Computed values

Within r²SCAN, B2O3 (boron oxide) [Cc, No. 9] is found to have an electronic part of the relative permittivity (ε_el) of 1.99. CaCd7Al4As4S8 [R3m, No. 160] was studied in r2SCAN+rVV10, where its formation energy equals -0.83 eV per atom. NiPtAl [Pnma] was studied in r²SCAN, where its formation energy equals -0.72 eV per atom. ScTi4N5 [C2/m, No. 12] was studied in r²SCAN, where its total magnetic moment per atom equals 0.00 μ_B/atom. Li7Mn9Rh7O32 [P1] was studied in r2SCAN+U, where its shear modulus equals 64 GPa and its elastic modulus (E) equals 166 GPa. MgFeVO4 [Imma, No. 74] (start: HSE06) was studied in G₀W₀@HSE06, where its G0W0 quasiparticle band gap with an HSE06 starting point equals 1.88 eV, its minimum spin-conserving direct band gap (HSE06+G0W0) equals 2.01 eV, its CBM exchange splitting (G0W0, HSE06 starting point) equals 2.56 eV and its valence band edge spin splitting (HSE06+G0W0) equals 1.68 eV. Within rev-vdW-DF2, Sr2Sb2Te3 [R-3m, No. 166] is found to have a calculated density of 4.82 g/cm^3, an E_hull (compound itself excluded from the hull) of 154 meV atom⁻¹ and a total density of states (TDOS) at E_F of 0.00 per eV per atom. Sc2BC2F [Pnma, No. 62] was studied in r²SCAN, where its calculated VBM–CBM gap equals 0.33 eV. HfTi4N [C2/c, No. 15] was studied in r²SCAN, where its shear modulus equals 74 GPa and its elastic modulus (E) equals 189 GPa. MnRh3Al4 [Im-3m, No. 229] was studied in revTPSS, where its formation energy equals -0.83 eV per atom. Ti4Mn2C [Fd-3m, No. 227] was studied in r²SCAN, where its maximum local moment m_max equals 2.94 μ_B, its saturation magnetisation μ_0M_s equals 0.28 T, its abs(P(E_F)) equals 13 % and its energy of the lowest non-ferromagnetic order relative to the ferromagnetic state equals 97 meV per magnetic atom. V2NiCuSi2 [Pmn21] was studied in a learned potential, on a structure that the potential relaxed and DFT didn't, where its equilibrium volume V_0 from ML force field relaxation only (no DFT relaxation) equals 12.36 Å³/atom, its MLIP formation energy (MLIP-relaxed structure, no DFT relaxation) equals -0.424 eV per atom and its machine-learned force field energy above the hull of competing phases (MLFF-optimised geometry, not optimised by DFT) equals 37 meV atom⁻¹. Within r²SCAN, the (001) facet of TaNb2N5 [Cmcm, No. 63] is found to have a surface energy σ of 1.33 J/m^2. Within r2SCAN+U, Ba2NiPdO5 [C2/m, No. 12] (remark: the magnetic order is undecided) is found to have a maximum local moment m_max of 1.01 μ_B, a saturation magnetisation μ_0M_s of 0.00 T and an energy of the lowest non-ferromagnetic order relative to the ferromagnetic state of -1 meV per magnetic atom. Ag2CoGe2Te5 [Pmma] was studied in r2SCAN+rVV10, where its calculated VBM–CBM gap equals 0.00 eV. Within HSE, Mo2O3 (molybdenum(III) oxide) [R-3c, No. 167] is found to have a formation energy of -1.70 eV per atom.